NiCuIn in Imma, orthorhombic by DFT (PBEsol) (remark: without LO-TO splitting) → top zone-centre optical mode 298 cm^-1
Ge5Si2C in P3m1, trigonal by r2SCAN meta-GGA (remark: without LO-TO splitting) → top zone-centre optical mode 743 cm^-1
CsCaScF6 in P-6, hexagonal by DFT-LDA (remark: without LO-TO splitting) → top zone-centre optical mode 457 cm^-1
RbKAuBi in P2_1/m, monoclinic by BEEF-vdW (remark: without LO-TO splitting) → top zone-centre optical mode 132 cm^-1